Calculated properties

* one HF molecule on free-standing graphene with a divacancy: rev-vdW-DF2 on r2SCAN+rVV10 geometries (remark: r2SCAN+rVV10 missed its lab check on the few such cases measured; bonds of the sheet break open; one such state, which may not be the lowest) energy relative to the free gas (dissociated and chemisorbed) -1.04 eV
* free-standing monolayer h-BN with one H-functionalized pore (six-atom ring vacancy, one H at each of the 6 rim sites) and a single N2 molecule on the sheet: r2SCAN+rVV10 (remark: r2SCAN+rVV10 missed its lab check on the few such cases measured) saddle-point energy for passage through the sheet, referenced to the gas phase 1.47 eV, physisorption binding energy Eb (negative for a bound state) -0.107 eV, permeation barrier height E(TS) − E(physisorbed) 1.58 eV